DFT results

SrMgSbCl [R3̄m, rhombohedral] by r2SCAN+rVV10, without spin-orbit coupling, over all directions → conduction-band effective mass 0.35 m₀
Mg₅O₄(OH)F [P3̄m1, trigonal] by r2SCAN+rVV10, without spin-orbit coupling, over all directions → conduction-band effective mass 0.71 m₀
Zn₄Ta₂O₉ (zinc tantalum oxide) [P3̄c1, trigonal] by r2SCAN+rVV10, without spin-orbit coupling, over all directions → conduction-band effective mass 0.57 m₀
Sr₂HfSiO₆ [Fm3̄m, cubic] by r2SCAN, without spin-orbit coupling, over all directions → conduction-band effective mass 0.82 m₀
CsRb2K(TeO3)2 [P-3] by r2SCAN+rVV10 → conduction-band effective mass 1.41 m₀
Na₂SrTeI₂ [I4/mmm, tetragonal] by r2SCAN+rVV10 → conduction-band effective mass 0.41 m₀
cadmium fluoride (CdF₂) [P4₂/mnm, tetragonal] by r2SCAN+rVV10 → conduction-band effective mass 0.45 m₀; vs experiment: CdF2 (Fm-3m): electron mass 0.4 m_e
cadmium hydroxychloride (Cd(OH)Cl) [P3̄m1, trigonal] by r2SCAN+rVV10, without spin-orbit coupling, over all directions → conduction-band effective mass 0.39 m₀
Li₂SiSe₂S [Cmc2₁, orthorhombic] by r2SCAN, without spin-orbit coupling, over all directions → conduction-band effective mass 0.63 m₀
Ba2As2O7 [Pnma] by HSE06 with spin-orbit coupling where it matters, over all directions → conduction-band effective mass 0.51 m₀
GaAl₂N₃ (gallium aluminum nitride) [Cmc2₁, orthorhombic] by r2SCAN → conduction-band effective mass 0.30 m₀
monoclinic InGaO₃ [C2/m, monoclinic] by HSE06 with spin-orbit coupling where it matters, over all directions → conduction-band effective mass 0.26 m₀
Cs₄AuI₃ (cesium gold iodide) [P4/mmm, tetragonal] by r2SCAN+rVV10 → conduction-band effective mass 0.40 m₀
silicon disulfide (SiS₂) [P2₁/c, monoclinic] by r2SCAN+rVV10, without spin-orbit coupling, over all directions → conduction-band effective mass 0.59 m₀
Ag₁₅CuTa₁₅NbO₄₈ [P1, triclinic] by r2SCAN, over all directions → conduction-band effective mass 0.60 m₀
delafossite YCuO2 [R-3m] by r2SCAN, over all directions → conduction-band effective mass 0.72 m₀
sodium bismuth titanate (NaBiTi₂O₆) [I4mm, tetragonal] by r2SCAN, without spin-orbit coupling, over all directions → conduction-band effective mass 1.16 m₀
ordered Mg₀.₅Zn₀.₅O [Pna2₁, orthorhombic] by r2SCAN+rVV10 → conduction-band effective mass 0.32 m₀
Be₆Ga₈AlSi₆B₃N₂₄ [P1, triclinic] by r2SCAN → conduction-band effective mass 0.45 m₀
Be₂Si₃CN₄ [Cmc2₁, orthorhombic] by r2SCAN → conduction-band effective mass 0.54 m₀
w-BN [P63mc] by r2SCAN+rVV10, without spin-orbit coupling, over all directions → conduction-band effective mass 0.41 m₀
YAg₃Si₂O₇ [P6₃/m, hexagonal] by r2SCAN, without spin-orbit coupling, over all directions → conduction-band effective mass 0.47 m₀
barium hexafluorostannate (BaSnF₆) [R3̄, rhombohedral] by r2SCAN+rVV10, without spin-orbit coupling, over all directions → conduction-band effective mass 0.66 m₀
Pb₂HfO₄ (lead hafnium oxide) [P4₂/mbc, tetragonal] by r2SCAN → conduction-band effective mass 0.55 m₀
Mg3ZnO4 [I4/mmm] by HSE06 with spin-orbit coupling where it matters, over all directions → conduction-band effective mass 0.34 m₀
Ag2CdO4 [I41/amd] by HSE06 with spin-orbit coupling where it matters, over all directions → conduction-band effective mass 1.19 m₀
SiC [P63] by r2SCAN → conduction-band effective mass 0.41 m₀; vs experiment: SiC (alpha, wurtzite, P63mc): electron mass 0.6 m_e (300 K)
MnSe [P63mc] by r2SCAN+rVV10 → conduction-band effective mass 2.10 m₀
rock-salt MgSe [Fm-3m], carriers: both by HSE06 with spin-orbit coupling where it matters, over all directions → conduction-band effective mass 0.29 m₀
Cu18MnIn9Ga7HfO36 [P3m1] by r2SCAN, without spin-orbit coupling, over all directions → conduction-band effective mass 0.52 m₀
Pb₃Al₄O₉ (lead aluminum oxide) [Cmm2, orthorhombic] by r2SCAN → conduction-band effective mass 0.42 m₀
Mg₂CdO₃ (magnesium cadmium oxide) [P3̄m1, trigonal] by r2SCAN+rVV10 → conduction-band effective mass 0.34 m₀